Simulation summary

At the PBEsol level, Cd2SeTe [R-3m] shows an electronic DOS in a window of about ±0.2 eV centered on the Fermi energy of 0.310 states/eV per atom and a ⟨vF⟩ of 4.968 10⁵ m/s. According to PBEsol, WCu5 [P6322] (+1.8% shear strain between [1-100] and [11-20]) has an electronic DOS in a window of about ±0.4 eV centered on the Fermi energy of 0.655 states/eV per atom, a strain energy per atom of 0.718 meV per atom and a shear stress σs of 1.082 GPa. At the MACE-MPA-0+D3(BJ) (machine-learned potential) level, Bi4S3Te3 [#160] (-0.5% equibiaxial strain in (0001)) shows a strain energy per atom of 0.304 meV per atom and a mean in-plane stress (negative in compression) of -0.338 GPa. At the PBEsol level, ZrHf2N2 [#166] shows an electronic DOS in a window of about ±0.2 eV centered on the Fermi energy of 0.377 states/eV per atom. According to PBE+D3(BJ), SnSrO2 [#99] has an average volume per atom of 16.8 Å³ per atom. According to GW (G0W0@PBE), GeS [R3m] (+1.5% biaxial strain in the (0001) plane, other dimensions held) (remark: doubtful: the step to a band edge, which was taken from another method's bands, may not hold here) has a calculated energy band gap of 0.24 eV. When unstrained GeS (phase not stated) is measured, the band gap is 1.65 eV (direct). According to SevenNet-l3i5 (machine-learned potential), BiLa4Sb [#42] has an average volume per atom of 33.7 Å³ per atom. At the PBEsol level, MoWC2 [#25] ([100]–[010] shear strain: +1.12%) shows an average nearest-neighbor distance of 2.177 Å, a minimum first-shell distance around Mo of 2.178 Å and a maximum distance from Mo to its first-shell neighbors of 2.199 Å. According to WC, Pd8Ge3Si [#25] (under 8 GPa pressure) has a calculated energy band gap of 0.00 eV. According to PET-OMAD-S+D3(BJ) (machine-learned potential), Sc6AlN7 [R-3m] has a bulk modulus B of 223 GPa. At the PBE level, MnKH3 [#221] ((111)-layered antiferromagnetic order) shows a calculated energy band gap of 1.07 eV. According to PBEsol, AlScN2 [#12] (+2% equibiaxial strain in (001)) has a calculated energy band gap of 0.59 eV.